Within r²SCAN+rVV10, Te(101̄0) on a NaF(100) substrate is found to have an interfacial work of separation of 0.184 J m-2, a minimum interfacial distance of 3.23 Å and an interfacial dipole shift of 0.362 eV.

Fm-3m Mg2Ge(110) on Pa-3 MgSe2(100) was studied in r²SCAN+rVV10 with HSE06 band edges, where its valence band lineup (Mg₂Ge measured from MgSe₂) equals 1.91 eV and its conduction band lineup (Mg₂Ge measured from MgSe₂) equals -0.332 eV.

Mg₂Ge(111) on a BeTe(110) substrate was studied in r²SCAN+rVV10, where its interfacial work of separation equals 0.381 J m-2, its minimum interfacial distance equals 2.42 Å and its interfacial dipole shift equals -0.654 eV.

Within r²SCAN, 4H-SiC with an a-Ti₀.₉Hf₀.₁O₂ overlayer (remark: a learned potential made the glass) is found to have a dielectric film density of 3.81 g/cm³ and a gate dielectric optical permittivity ε_opt of 4.64.

Zr(101̄0) on a CsN₃(101) substrate was studied in r²SCAN+rVV10 (remark: this method failed a lab check: work of separation), where its interfacial work of separation equals 2.41 J m-2.

ZnSe₂(100)/NiF₂(110) was studied in r²SCAN+rVV10 with HSE06 band edges, where its valence band lineup (ZnSe₂ measured from NiF₂) equals 2.83 eV and its conduction band lineup (ZnSe₂ measured from NiF₂) equals -1.51 eV.

The (102) surface of Fe5SiB2 (I4/mcm) was studied in r²SCAN, where its E_vac − EF equals 4.7 eV.

Within r²SCAN+rVV10 with HSE06 band edges, Fm-3m Pt(111) on P2/c InTaO4(110) (remark: this method failed a lab check: a barrier's change between two metals on one substrate) is found to have an n-type barrier height of 2.45 eV and a p-type barrier height of 2.91 eV.